DFT results

At the rev-vdW-DF2 level, an ordered monolayer of the alcohol C8H18O (R-OH → RO* + H*, R = octyl, H* on a surface anion) on α-Al2O3 (surface orientation (0001), no adsorbates) (Γ = 3.41 molecules nm⁻², 2/cell) (remark: this kind of calculation missed its lab check; protons moved, so the layer isn't quite the equation's product; a surface atom has sunk, which raises the work function, and another form may be as low) shows a monolayer thickness (from the uncoated surface's top atom to the molecules', not counting H) of 8.1 Å.
According to r²SCAN+rVV10, the reaction Si-O + H2O → Si-OH + H-O of one molecule with one Si-O bond in organosilicate glass (SiCOH) with CH3/Si = 1 (Si22C22O33H66 model) (product of the attack on Si with 3 O and 1 C neighbours, at one 1.62 Å bond chosen for a low-lying transition state, the departing O joined to 2 Si at 152° to the bond) (remark: the glass is a bond-switching model) has a Bader charge of the attacked Si of 3.14 e, a Bader charge of the leaving O of -1.50 e, a Bader charge of the molecule's O of -1.49 e and a Bader charge of the transferred H of 0.66 e.